Computed values

We ran LDA on orthorhombic YCu₂Ag₂Zn₂ (Imm2, no. 44) and found that its ΔEf is -0.2 eV per atom.
We ran HSE06 on monoclinic ordered Mo₀.₂₅W₀.₇₅O₃ (Pm, no. 6) and found that its density is 6.260 g/cc, its average nearest-neighbor distance is 1.776 angstrom, its unit cell dimension a is 3.923 angstrom, its unit cell dimension b is 7.390 angstrom, its c is 7.680 angstrom and its lattice angle β of the conventional cell is 90.00 °.
When CaMgAgAlS4 (I-4) is calculated with LDA (remark: doubtful: it includes the strain energy of another functional's geometry), the ΔEf is -1.3 eV per atom.
We ran GAM on tetragonal Ga₅P₂AsSb₂ (I-4m2, no. 119) and found that its bulk modulus B is 53 GPa.